When Fe_Cr (14-fold site) in Cr₃MoV₄ [Pmmm, #47] (substituted fraction x = 1/12) is calculated with HSE06, the density of states within about 0.4 eV of the Fermi energy is 0.619 states/eV per atom.